First-principles data

Within r2SCAN, Y2MgGe2 (P4/mbm, #127) (remark: metallic, and in good metals electrons carry most of the heat) is found to have an electronic thermal conductivity from the Wiedemann–Franz law at room temperature of 22 W/(m K), a B/G of 1.27, a speed of sound (longitudinal) of 5.56 km/s, a shear wave velocity of 3.45 km/s, a Debye velocity of 3.80 km/s, a Debye temperature θD of 402 K and a lower limit of lattice thermal conductivity of 0.87 W/(m K).
MoAlB4 (Immm, #71) was studied in r2SCAN (remark: metallic, and in good metals electrons carry most of the heat), where its electronic thermal conductivity from the Wiedemann–Franz law at room temperature equals 28 W/(m K), its B/G equals 1.50, its speed of sound (longitudinal) equals 9.45 km/s, its shear wave velocity equals 5.61 km/s, its Debye velocity equals 6.22 km/s, its Debye temperature θD equals 905 K and its lower limit of lattice thermal conductivity equals 2.8 W/(m K).
PdAl3 (P21/m, #11) was studied in r2SCAN (remark: metallic, and in good metals electrons carry most of the heat), where its electronic thermal conductivity from the Wiedemann–Franz law at room temperature equals 62 W/(m K), its B/G equals 2.78, its speed of sound (longitudinal) equals 5.79 km/s, its shear wave velocity equals 2.85 km/s, its Debye velocity equals 3.20 km/s, its Debye temperature θD equals 382 K and its lower limit of lattice thermal conductivity equals 1.0 W/(m K).
La2Ru5Ga9 (I4/mmm) was studied in r2SCAN (remark: metallic, and in good metals electrons carry most of the heat), where its electronic thermal conductivity from the Wiedemann–Franz law at room temperature equals 15 W/(m K), its B/G equals 1.78, its speed of sound (longitudinal) equals 5.28 km/s, its shear wave velocity equals 2.99 km/s, its Debye velocity equals 3.33 km/s, its Debye temperature θD equals 388 K and its lower limit of lattice thermal conductivity equals 0.96 W/(m K).
Sr2NiZnN (P4/mmm, #123) was studied in r2SCAN (remark: metallic, and in good metals electrons carry most of the heat), where its electronic thermal conductivity at room temperature from the Wiedemann–Franz law (PBEsol) equals 43 W/(m K), its B/G equals 1.89, its speed of sound (longitudinal) equals 4.60 km/s, its shear wave velocity equals 2.57 km/s, its Debye velocity equals 2.86 km/s, its Debye temperature θD equals 308 K and its lower limit of lattice thermal conductivity equals 0.71 W/(m K).
RbAu5 (P6/mmm, #191) was studied in r2SCAN (remark: metallic, and in good metals electrons carry most of the heat), where its electronic thermal conductivity from the Wiedemann–Franz law at room temperature equals 49 W/(m K), its B/G equals 3.15, its speed of sound (longitudinal) equals 3.02 km/s, its shear wave velocity equals 1.42 km/s, its Debye velocity equals 1.60 km/s, its Debye temperature θD equals 170 K and its lower limit of lattice thermal conductivity equals 0.42 W/(m K).
Within r2SCAN, RhAu2Zn4 (I4/mmm, #139) (remark: metallic, and in good metals electrons carry most of the heat) is found to have an electronic thermal conductivity from the Wiedemann–Franz law at room temperature of 38 W/(m K), a B/G of 5.49, a speed of sound (longitudinal) of 3.65 km/s, a shear wave velocity of 1.40 km/s, a Debye velocity of 1.58 km/s, a Debye temperature θD of 187 K and a lower limit of lattice thermal conductivity of 0.56 W/(m K).
Ca3CuAl3Ge2 (P-62m) was studied in r2SCAN (remark: metallic, and in good metals electrons carry most of the heat), where its electronic thermal conductivity from the Wiedemann–Franz law at room temperature equals 25 W/(m K), its B/G equals 1.22, its speed of sound (longitudinal) equals 6.04 km/s, its shear wave velocity equals 3.78 km/s, its Debye velocity equals 4.17 km/s, its Debye temperature θD equals 455 K and its lower limit of lattice thermal conductivity equals 1.0 W/(m K).
Within r2SCAN, Sr2IrPt3Al4 (P-4m2, #115) (remark: metallic, and in good metals electrons carry most of the heat) is found to have an electronic thermal conductivity from the Wiedemann–Franz law at room temperature of 31 W/(m K), a B/G of 2.56, a speed of sound (longitudinal) of 4.30 km/s, a shear wave velocity of 2.18 km/s, a Debye velocity of 2.45 km/s, a Debye temperature θD of 271 K and a lower limit of lattice thermal conductivity of 0.67 W/(m K).
Within r2SCAN, Ti2InAl (P4/mmm, #123) (remark: metallic, and in good metals electrons carry most of the heat) is found to have an electronic thermal conductivity from the Wiedemann–Franz law at room temperature of 37 W/(m K), a B/G of 1.52, a speed of sound (longitudinal) of 6.00 km/s, a shear wave velocity of 3.55 km/s, a Debye velocity of 3.93 km/s, a Debye temperature θD of 451 K and a lower limit of lattice thermal conductivity of 1.1 W/(m K).
IrPdCuGa (F-43m) was studied in r2SCAN (remark: metallic, and in good metals electrons carry most of the heat), where its electronic thermal conductivity from the Wiedemann–Franz law at room temperature equals 150 W/(m K), its B/G equals 3.04, its speed of sound (longitudinal) equals 4.82 km/s, its shear wave velocity equals 2.31 km/s, its Debye velocity equals 2.59 km/s, its Debye temperature θD equals 325 K and its lower limit of lattice thermal conductivity equals 0.93 W/(m K).
Ba2PdCu (R3m) was studied in r2SCAN+rVV10 (remark: metallic, and in good metals electrons carry most of the heat), where its Wiedemann–Franz estimate of the electron thermal conductivity in r2SCAN at room temperature equals 25 W/(m K), its B/G equals 2.94, its speed of sound (longitudinal) equals 2.37 km/s, its shear wave velocity equals 1.15 km/s, its Debye velocity equals 1.29 km/s, its Debye temperature θD equals 116 K and its lower limit of lattice thermal conductivity equals 0.24 W/(m K).
Fe4Pt (I4/m, #87) was studied in r2SCAN (remark: metallic, and in good metals electrons carry most of the heat), where its electronic thermal conductivity at room temperature from the Wiedemann–Franz law (PBEsol) equals 170 W/(m K), its B/G equals 2.30, its speed of sound (longitudinal) equals 5.32 km/s, its shear wave velocity equals 2.79 km/s, its Debye velocity equals 3.12 km/s, its Debye temperature θD equals 399 K and its lower limit of lattice thermal conductivity equals 1.1 W/(m K).
Within r2SCAN+rVV10, NiTeSe (P3m1, #156) (remark: metallic, and in good metals electrons carry most of the heat) is found to have a Wiedemann–Franz estimate of the electron thermal conductivity in r2SCAN at room temperature of 31 W/(m K), a B/G of 2.20, a speed of sound (longitudinal) of 3.66 km/s, a shear wave velocity of 1.95 km/s, a Debye velocity of 2.18 km/s, a Debye temperature θD of 238 K and a lower limit of lattice thermal conductivity of 0.57 W/(m K).
Within r2SCAN, TiRhCuAl (F-43m) (remark: metallic, and in good metals electrons carry most of the heat) is found to have an electronic thermal conductivity from the Wiedemann–Franz law at room temperature of 15 W/(m K), a B/G of 2.94, a speed of sound (longitudinal) of 5.99 km/s, a shear wave velocity of 2.89 km/s, a Debye velocity of 3.25 km/s, a Debye temperature θD of 404 K and a lower limit of lattice thermal conductivity of 1.1 W/(m K).
TaW3 (P2/m, #10) was studied in r2SCAN (remark: metallic, and in good metals electrons carry most of the heat), where its electronic thermal conductivity from the Wiedemann–Franz law at room temperature equals 160 W/(m K), its B/G equals 2.25, its speed of sound (longitudinal) equals 4.99 km/s, its shear wave velocity equals 2.64 km/s, its Debye velocity equals 2.95 km/s, its Debye temperature θD equals 346 K and its lower limit of lattice thermal conductivity equals 0.89 W/(m K).
Zr4N5 (I4/m) was studied in r2SCAN (remark: metallic, and in good metals electrons carry most of the heat), where its electronic thermal conductivity at room temperature from the Wiedemann–Franz law (PBEsol) equals 13 W/(m K), its B/G equals 1.63, its speed of sound (longitudinal) equals 7.89 km/s, its shear wave velocity equals 4.58 km/s, its Debye velocity equals 5.09 km/s, its Debye temperature θD equals 643 K and its lower limit of lattice thermal conductivity equals 1.7 W/(m K).
Within r2SCAN, LaRh2Ge2 (I4/mmm) (remark: metallic, and in good metals electrons carry most of the heat) is found to have an electronic thermal conductivity from the Wiedemann–Franz law at room temperature of 33 W/(m K), a B/G of 1.80, a speed of sound (longitudinal) of 4.99 km/s, a shear wave velocity of 2.82 km/s, a Debye velocity of 3.14 km/s, a Debye temperature θD of 352 K and a lower limit of lattice thermal conductivity of 0.84 W/(m K).
TaNbNiPd (P4mm) was studied in r2SCAN (remark: metallic, and in good metals electrons carry most of the heat), where its electronic thermal conductivity from the Wiedemann–Franz law at room temperature equals 38 W/(m K), its B/G equals 3.01, its speed of sound (longitudinal) equals 5.08 km/s, its shear wave velocity equals 2.44 km/s, its Debye velocity equals 2.74 km/s, its Debye temperature θD equals 328 K and its lower limit of lattice thermal conductivity equals 0.89 W/(m K).
Within r2SCAN, SrCa3Zn2 (P4mm, #99) (remark: metallic, and in good metals electrons carry most of the heat) is found to have an electronic thermal conductivity from the Wiedemann–Franz law at room temperature of 33 W/(m K), a B/G of 1.49, a speed of sound (longitudinal) of 3.96 km/s, a shear wave velocity of 2.35 km/s, a Debye velocity of 2.61 km/s, a Debye temperature θD of 245 K and a lower limit of lattice thermal conductivity of 0.48 W/(m K).
BaPtGaSn2 (I4mm, #107) was studied in r2SCAN (remark: metallic, and in good metals electrons carry most of the heat), where its electronic thermal conductivity from the Wiedemann–Franz law at room temperature equals 28 W/(m K), its B/G equals 1.95, its speed of sound (longitudinal) equals 3.68 km/s, its shear wave velocity equals 2.03 km/s, its Debye velocity equals 2.26 km/s, its Debye temperature θD equals 230 K and its lower limit of lattice thermal conductivity equals 0.50 W/(m K).
Within r2SCAN, B11 TiAu (P4/nmm, #129) (remark: metallic, and in good metals electrons carry most of the heat) is found to have an electronic thermal conductivity from the Wiedemann–Franz law at room temperature of 46 W/(m K), a B/G of 2.28, a speed of sound (longitudinal) of 4.53 km/s, a shear wave velocity of 2.38 km/s, a Debye velocity of 2.66 km/s, a Debye temperature θD of 309 K and a lower limit of lattice thermal conductivity of 0.79 W/(m K).
Zr3GeN (Cmcm, #63) was studied in r2SCAN (remark: metallic, and in good metals electrons carry most of the heat), where its electronic thermal conductivity from the Wiedemann–Franz law at room temperature equals 20 W/(m K), its B/G equals 1.71, its speed of sound (longitudinal) equals 6.46 km/s, its shear wave velocity equals 3.71 km/s, its Debye velocity equals 4.12 km/s, its Debye temperature θD equals 478 K and its lower limit of lattice thermal conductivity equals 1.2 W/(m K).
Within r2SCAN, MgPt6Al (P4/mmm, #123) (remark: metallic, and in good metals electrons carry most of the heat) is found to have an electronic thermal conductivity from the Wiedemann–Franz law at room temperature of 38 W/(m K), a B/G of 2.47, a speed of sound (longitudinal) of 4.52 km/s, a shear wave velocity of 2.32 km/s, a Debye velocity of 2.60 km/s, a Debye temperature θD of 314 K and a lower limit of lattice thermal conductivity of 0.84 W/(m K).